{"compound": "ZnTe", "space_group": "F-43m", "system": "at 2 GPa", "method": "GGA-PBEsol", "remark": "doubtful", "average lattice thermal conductivity at 300 K [W/m·K]": 21.95, "κ_l,avg (300 K, no isotope scattering) [W/m·K]": 23.36, "measured": "ZnTe (cubic, F-43m) at ambient pressure: thermal conductivity 0.18 W/(cm K) (300 K)"}
{"compound": "rhombohedral intermetallic BaHfBi₂", "space_group": "R3̄m, no. 166", "system": "ε_biax = -2% in the (0001) plane", "method": "HSE06", "lowest zone-centre optic mode frequency (negative when imaginary) [1/cm]": 72.58}
{"compound": "ZrRuFeSn", "space_group": "F-43m", "system": "+0.8% uniaxial strain along [110]", "method": "r²SCAN", "remark": "without LO-TO splitting", "highest-frequency Γ mode without LO–TO splitting [1/cm]": 230}
{"compound": "orthorhombic SrCuO₂ (strontium copper oxide)", "space_group": "Cmcm, no. 63", "system": "ε_biax = -3% in the (010) plane", "method": "r²SCAN", "lowest zone-centre optic mode frequency (negative when imaginary) [1/cm]": 79.46}
{"compound": "Ta2Mo3Ni", "space_group": "R-3m", "method": "r²SCAN", "remark": "doubtful", "300 K lattice-scattering resistivity in the basal plane [uOhm cm]": 72.69, "c-axis ρ_e-ph at 300 K [uOhm cm]": 94.80, "dimensionless electron–phonon coupling λ_el-ph": 1.058, "electronic mean free path at T = 300 K [nm]": 1.369}
{"compound": "L11 PtPd", "space_group": "R-3m", "method": "BEEF-vdW", "mean atomic volume [Å³ per atom]": 15.8}
{"compound": "Be4Te3O", "space_group": "Amm2", "method": "TM", "formation energy per atom [eV/atom]": -0.50}
{"compound": "orthorhombic BaSrPt₂Ge₆ (barium strontium platinum germanide)", "space_group": "Amm2, no. 38", "method": "vdW-DF-cx", "density of electronic states g(E) within roughly 0.4 eV on either side of the Fermi level [states/eV per atom]": 0.333}
{"compound": "CoS", "space_group": "F-43m", "method": "rev-vdW-DF2", "density of electronic states g(E) within roughly 0.2 eV on either side of the Fermi level [states/eV per atom]": 1.103, "avg. Fermi velocity v_F [10⁵ m/s]": 4.422}
{"compound": "MgHfO3", "space_group": "R-3", "method": "r²SCAN", "m_e* [m_e]": 2.13}
{"compound": "trigonal intermetallic MoPt₂Au₂", "space_group": "P3̄m1, no. 164", "method": "EAM (force field)", "bulk elastic modulus [GPa]": 184}
{"compound": "tetragonal intermetallic FePt₂Hg", "space_group": "P4/mmm, no. 123", "method": "PBEsol+DMFT", "max. long-lived d moment (PM state) [Bohr magnetons]": 2.851, "largest unscreened (instantaneous) d-shell local moment [Bohr magnetons]": 3.003}
{"compound": "Al3B3As4Sb2", "space_group": "P3m1", "method": "r²SCAN", "formation energy per atom [eV/atom]": 0.03}
{"compound": "orthorhombic Mn₂FeB₂ (manganese iron boride)", "space_group": "Cmmm, no. 65", "method": "r²SCAN", "volumetric mass density [g/cc]": 6.865, "average nearest-neighbour interatomic distance [Å]": 2.008, "a [Å]": 2.926, "length of lattice vector b [Å]": 10.66, "c [Å]": 2.905, "average distance from the Fe site to its 2 nearest neighbors [Å]": 2.169}
{"compound": "Ti₂CGe MAX phase", "space_group": "P6₃/mmc, no. 194", "method": "r²SCAN", "intrinsic resistivity at 300 K [uOhm cm]": 18.6, "measured": "resistivity 30 μΩ cm (211 MAX phase, 300 K)"}
{"compound": "Ga4NP2As", "space_group": "Pmm2", "method": "HSE06", "calculated band gap [eV]": 0.95}